Calculated properties

With PBEsol on HSE06 geometries, we obtain for the Ca-Si pair (CaAl–SiAl) in wurtzite aluminum nitride (#186) (charge +1, spin 1/2, about C1 symmetry, nucleus: N with 3 Al at 1.90 to 1.94 Å and 1 Ca at 2.22 Å, with the most spin) an isotropic hyperfine parameter A$_{iso}$ of ¹⁴N of 15.5 MHz, a nitrogen-14 anisotropic hyperfine parameter (A∥ − a)/2 of 25.7 MHz, a ¹⁴N NQCC of 3.31 MHz and a net spin within the atom's Voronoi cell of 0.545 electrons.